A defect pair of a Mg-for-Si substitution and a Mg-for-Si substitution in beta-Si3N4 (P63/m, #176) (charge -2, atom: N with 2 Si at 1.62 to 1.65 Å and 1 Mg at 1.93 Å, 1.9 Å from the defect) was studied in HSE06 ΔSCF on r2SCAN geometries (remark: such values missed their lab check), where its N 1s XPS chemical shift vs. the equivalent site in the defect-free crystal equals -2.58 eV and its N 1s BE shift referenced to the mean over N sites in the pristine host equals -2.48 eV.